Computed values

compound  system  method  remark  cobalt 2p3/2 electron binding energy below the Fermi level after calibration against a single experimental peak [eV]
pristine Co(0001)  surface Co atom (bonded to H and 9 Co; level with the adsorbate-free surface's top heavy atom; one of 4 alike) beside reacted SiH2Cl2 (split into Cl2Si (on Co) and 2 × H (on Co)), coverage 1.19 per nm²  PBEsol ΔSCF on r2SCAN+rVV10 geometries  its lab check passed, but had no case like this; its calibration, in a metal, may not carry over; other products may be lower; about the mean of a spin-split line  778.20